Simulation summary

Compound, Method, N-C bond length in the transition state (breaking bond) [angstrom], Modulus of the imaginary harmonic frequency of the transition structure on a rigid slab [cm⁻¹], q_Bader(ads) at the TS [e], Zero-point energy correction to the forward activation energy [eV]
CH₃N(C)CHCHN(CH₂)CH₂* → CH₂N(CH₂)CHCH* + CH₃NC* on Ni-terminated δ-Ni₂Si(100) (b < a < c), rev-vdW-DF2, 2.01, 393, -0.71, -0.08